{"compound": "rhombohedral Ca3Bi2Te6", "space_group": "R-3m", "method": "r2SCAN+rVV10", "vibrational Helmholtz energy A_vib at 50 K [meV per atom]": 18, "vibrational Helmholtz energy A_vib at 100 K [meV per atom]": 11, "vibrational Helmholtz energy A_vib at 200 K [meV per atom]": -18, "vibrational Helmholtz energy A_vib at 298 K [meV per atom]": -59, "vibrational Helmholtz energy A_vib at 600 K [meV per atom]": -228, "vibrational Helmholtz energy A_vib at 1000 K [meV per atom]": -513}
{"compound": "triclinic Ag2PdIrF8", "space_group": "P-1", "method": "DFT-r2SCAN", "vibrational Helmholtz energy A_vib at 50 K [meV per atom]": 45, "vibrational Helmholtz energy A_vib at 100 K [meV per atom]": 40, "vibrational Helmholtz energy A_vib at 200 K [meV per atom]": 22, "vibrational Helmholtz energy A_vib at 298 K [meV per atom]": -6, "vibrational Helmholtz energy A_vib at 600 K [meV per atom]": -131, "vibrational Helmholtz energy A_vib at 1000 K [meV per atom]": -353}
{"compound": "cubic Na8HfSb4", "space_group": "Fd-3m", "method": "r2SCAN+rVV10", "vibrational Helmholtz energy A_vib at 50 K [meV per atom]": 22, "vibrational Helmholtz energy A_vib at 100 K [meV per atom]": 16, "vibrational Helmholtz energy A_vib at 200 K [meV per atom]": -10, "vibrational Helmholtz energy A_vib at 298 K [meV per atom]": -47, "vibrational Helmholtz energy A_vib at 600 K [meV per atom]": -205, "vibrational Helmholtz energy A_vib at 1000 K [meV per atom]": -475}
{"compound": "orthorhombic Ca4Bi6O13", "space_group": "Amm2", "method": "DFT-r2SCAN", "vibrational Helmholtz energy A_vib at 50 K [meV per atom]": 49, "vibrational Helmholtz energy A_vib at 100 K [meV per atom]": 46, "vibrational Helmholtz energy A_vib at 200 K [meV per atom]": 32, "vibrational Helmholtz energy A_vib at 298 K [meV per atom]": 8, "vibrational Helmholtz energy A_vib at 600 K [meV per atom]": -102, "vibrational Helmholtz energy A_vib at 1000 K [meV per atom]": -306}
{"compound": "monoclinic Rb3VO(CO3)(O2)2", "space_group": "Cm", "method": "DFT-r2SCAN", "vibrational Helmholtz energy A_vib at 50 K [meV per atom]": 74, "vibrational Helmholtz energy A_vib at 100 K [meV per atom]": 70, "vibrational Helmholtz energy A_vib at 200 K [meV per atom]": 55, "vibrational Helmholtz energy A_vib at 298 K [meV per atom]": 32, "vibrational Helmholtz energy A_vib at 600 K [meV per atom]": -73, "vibrational Helmholtz energy A_vib at 1000 K [meV per atom]": -265}
{"compound": "La4MgSi3O13", "space_group": "P63", "method": "DFT-r2SCAN", "vibrational Helmholtz energy A_vib at 50 K [meV per atom]": 74, "vibrational Helmholtz energy A_vib at 100 K [meV per atom]": 73, "vibrational Helmholtz energy A_vib at 200 K [meV per atom]": 63, "vibrational Helmholtz energy A_vib at 298 K [meV per atom]": 47, "vibrational Helmholtz energy A_vib at 600 K [meV per atom]": -38, "vibrational Helmholtz energy A_vib at 1000 K [meV per atom]": -205}
{"compound": "monoclinic SrCrVO5", "space_group": "C2/c", "method": "r2SCAN+U", "vibrational Helmholtz energy A_vib at 50 K [meV per atom]": 70, "vibrational Helmholtz energy A_vib at 100 K [meV per atom]": 69, "vibrational Helmholtz energy A_vib at 200 K [meV per atom]": 60, "vibrational Helmholtz energy A_vib at 298 K [meV per atom]": 43, "vibrational Helmholtz energy A_vib at 600 K [meV per atom]": -42, "vibrational Helmholtz energy A_vib at 1000 K [meV per atom]": -209}
{"compound": "Ti2GeSi3", "space_group": "Pmmn", "method": "DFT-r2SCAN", "vibrational Helmholtz energy A_vib at 50 K [meV per atom]": 49, "vibrational Helmholtz energy A_vib at 100 K [meV per atom]": 48, "vibrational Helmholtz energy A_vib at 200 K [meV per atom]": 38, "vibrational Helmholtz energy A_vib at 298 K [meV per atom]": 20, "vibrational Helmholtz energy A_vib at 600 K [meV per atom]": -77, "vibrational Helmholtz energy A_vib at 1000 K [meV per atom]": -263}
{"compound": "orthorhombic BaIn2Te2S2", "space_group": "Cccm", "method": "r2SCAN+rVV10", "vibrational Helmholtz energy A_vib at 50 K [meV per atom]": 23, "vibrational Helmholtz energy A_vib at 100 K [meV per atom]": 17, "vibrational Helmholtz energy A_vib at 200 K [meV per atom]": -10, "vibrational Helmholtz energy A_vib at 298 K [meV per atom]": -48, "vibrational Helmholtz energy A_vib at 600 K [meV per atom]": -209, "vibrational Helmholtz energy A_vib at 1000 K [meV per atom]": -481}
{"compound": "epsilon-Cu3Sb", "space_group": "Pmmn", "method": "DFT-r2SCAN", "vibrational Helmholtz energy A_vib at 50 K [meV per atom]": 21, "vibrational Helmholtz energy A_vib at 100 K [meV per atom]": 15, "vibrational Helmholtz energy A_vib at 200 K [meV per atom]": -10, "vibrational Helmholtz energy A_vib at 298 K [meV per atom]": -48, "vibrational Helmholtz energy A_vib at 600 K [meV per atom]": -207, "vibrational Helmholtz energy A_vib at 1000 K [meV per atom]": -477}
{"compound": "orthorhombic CaMn2PN", "space_group": "Cmcm", "method": "DFT-r2SCAN", "vibrational Helmholtz energy A_vib at 50 K [meV per atom]": 50, "vibrational Helmholtz energy A_vib at 100 K [meV per atom]": 49, "vibrational Helmholtz energy A_vib at 200 K [meV per atom]": 38, "vibrational Helmholtz energy A_vib at 298 K [meV per atom]": 19, "vibrational Helmholtz energy A_vib at 600 K [meV per atom]": -81, "vibrational Helmholtz energy A_vib at 1000 K [meV per atom]": -271}
{"compound": "hexagonal Pr2O3", "method": "DFT-r2SCAN", "vibrational Helmholtz energy A_vib at 50 K [meV per atom]": 51, "vibrational Helmholtz energy A_vib at 100 K [meV per atom]": 49, "vibrational Helmholtz energy A_vib at 200 K [meV per atom]": 36, "vibrational Helmholtz energy A_vib at 298 K [meV per atom]": 15, "vibrational Helmholtz energy A_vib at 600 K [meV per atom]": -90, "vibrational Helmholtz energy A_vib at 1000 K [meV per atom]": -285}
{"compound": "tetragonal Na5ErMo4O16", "space_group": "I4_1/a", "method": "DFT-r2SCAN", "vibrational Helmholtz energy A_vib at 50 K [meV per atom]": 66, "vibrational Helmholtz energy A_vib at 100 K [meV per atom]": 64, "vibrational Helmholtz energy A_vib at 200 K [meV per atom]": 53, "vibrational Helmholtz energy A_vib at 298 K [meV per atom]": 33, "vibrational Helmholtz energy A_vib at 600 K [meV per atom]": -62, "vibrational Helmholtz energy A_vib at 1000 K [meV per atom]": -243}
{"compound": "monoclinic Ca(NH2)2", "space_group": "P2_1/c", "method": "DFT-r2SCAN", "vibrational Helmholtz energy A_vib at 50 K [meV per atom]": 193, "vibrational Helmholtz energy A_vib at 100 K [meV per atom]": 192, "vibrational Helmholtz energy A_vib at 200 K [meV per atom]": 185, "vibrational Helmholtz energy A_vib at 298 K [meV per atom]": 173, "vibrational Helmholtz energy A_vib at 600 K [meV per atom]": 108, "vibrational Helmholtz energy A_vib at 1000 K [meV per atom]": -19}
{"compound": "monoclinic Hf2Te", "space_group": "C2/m", "method": "DFT-r2SCAN", "vibrational Helmholtz energy A_vib at 50 K [meV per atom]": 21, "vibrational Helmholtz energy A_vib at 100 K [meV per atom]": 15, "vibrational Helmholtz energy A_vib at 200 K [meV per atom]": -11, "vibrational Helmholtz energy A_vib at 298 K [meV per atom]": -48, "vibrational Helmholtz energy A_vib at 600 K [meV per atom]": -207, "vibrational Helmholtz energy A_vib at 1000 K [meV per atom]": -478}
{"compound": "tetragonal Ba2Ca2BiPO", "space_group": "I4mm", "method": "r2SCAN+rVV10", "vibrational Helmholtz energy A_vib at 50 K [meV per atom]": 28, "vibrational Helmholtz energy A_vib at 100 K [meV per atom]": 23, "vibrational Helmholtz energy A_vib at 200 K [meV per atom]": 0.0, "vibrational Helmholtz energy A_vib at 298 K [meV per atom]": -33, "vibrational Helmholtz energy A_vib at 600 K [meV per atom]": -179, "vibrational Helmholtz energy A_vib at 1000 K [meV per atom]": -432}
{"compound": "triclinic CaCrP2O7", "space_group": "P-1", "method": "r2SCAN+U", "vibrational Helmholtz energy A_vib at 50 K [meV per atom]": 90, "vibrational Helmholtz energy A_vib at 100 K [meV per atom]": 89, "vibrational Helmholtz energy A_vib at 200 K [meV per atom]": 81, "vibrational Helmholtz energy A_vib at 298 K [meV per atom]": 67, "vibrational Helmholtz energy A_vib at 600 K [meV per atom]": -8, "vibrational Helmholtz energy A_vib at 1000 K [meV per atom]": -158}
{"compound": "huntite-type YAl3(BO3)4", "method": "DFT-r2SCAN", "vibrational Helmholtz energy A_vib at 50 K [meV per atom]": 109, "vibrational Helmholtz energy A_vib at 100 K [meV per atom]": 109, "vibrational Helmholtz energy A_vib at 200 K [meV per atom]": 104, "vibrational Helmholtz energy A_vib at 298 K [meV per atom]": 95, "vibrational Helmholtz energy A_vib at 600 K [meV per atom]": 39, "vibrational Helmholtz energy A_vib at 1000 K [meV per atom]": -85}
{"compound": "CaFe2Si2", "space_group": "I4/mmm", "method": "DFT-r2SCAN", "vibrational Helmholtz energy A_vib at 50 K [meV per atom]": 45, "vibrational Helmholtz energy A_vib at 100 K [meV per atom]": 43, "vibrational Helmholtz energy A_vib at 200 K [meV per atom]": 32, "vibrational Helmholtz energy A_vib at 298 K [meV per atom]": 11, "vibrational Helmholtz energy A_vib at 600 K [meV per atom]": -94, "vibrational Helmholtz energy A_vib at 1000 K [meV per atom]": -292}
{"compound": "hexagonal Sc4SbN3", "space_group": "P6_3/mmc", "method": "DFT-r2SCAN", "vibrational Helmholtz energy A_vib at 50 K [meV per atom]": 59, "vibrational Helmholtz energy A_vib at 100 K [meV per atom]": 58, "vibrational Helmholtz energy A_vib at 200 K [meV per atom]": 49, "vibrational Helmholtz energy A_vib at 298 K [meV per atom]": 33, "vibrational Helmholtz energy A_vib at 600 K [meV per atom]": -55, "vibrational Helmholtz energy A_vib at 1000 K [meV per atom]": -229}
{"compound": "tetragonal Ga2Te5", "space_group": "I4/m", "method": "r2SCAN+rVV10", "vibrational Helmholtz energy A_vib at 50 K [meV per atom]": 20, "vibrational Helmholtz energy A_vib at 100 K [meV per atom]": 13, "vibrational Helmholtz energy A_vib at 200 K [meV per atom]": -15, "vibrational Helmholtz energy A_vib at 298 K [meV per atom]": -55, "vibrational Helmholtz energy A_vib at 600 K [meV per atom]": -220, "vibrational Helmholtz energy A_vib at 1000 K [meV per atom]": -500}
{"compound": "tetragonal Sr10MgRu4O20", "space_group": "I4/m", "method": "DFT-r2SCAN", "vibrational Helmholtz energy A_vib at 50 K [meV per atom]": 55, "vibrational Helmholtz energy A_vib at 100 K [meV per atom]": 53, "vibrational Helmholtz energy A_vib at 200 K [meV per atom]": 42, "vibrational Helmholtz energy A_vib at 298 K [meV per atom]": 22, "vibrational Helmholtz energy A_vib at 600 K [meV per atom]": -78, "vibrational Helmholtz energy A_vib at 1000 K [meV per atom]": -266}
{"compound": "hexagonal Ba2Zn2Sb2O", "space_group": "P6_3/mmc", "method": "r2SCAN+rVV10", "vibrational Helmholtz energy A_vib at 50 K [meV per atom]": 26, "vibrational Helmholtz energy A_vib at 100 K [meV per atom]": 21, "vibrational Helmholtz energy A_vib at 200 K [meV per atom]": -3, "vibrational Helmholtz energy A_vib at 298 K [meV per atom]": -38, "vibrational Helmholtz energy A_vib at 600 K [meV per atom]": -187, "vibrational Helmholtz energy A_vib at 1000 K [meV per atom]": -445}
{"compound": "cubic YF3", "space_group": "Pm-3m", "method": "DFT-r2SCAN", "vibrational Helmholtz energy A_vib at 50 K [meV per atom]": 42, "vibrational Helmholtz energy A_vib at 100 K [meV per atom]": 38, "vibrational Helmholtz energy A_vib at 200 K [meV per atom]": 20, "vibrational Helmholtz energy A_vib at 298 K [meV per atom]": -7, "vibrational Helmholtz energy A_vib at 600 K [meV per atom]": -131, "vibrational Helmholtz energy A_vib at 1000 K [meV per atom]": -353}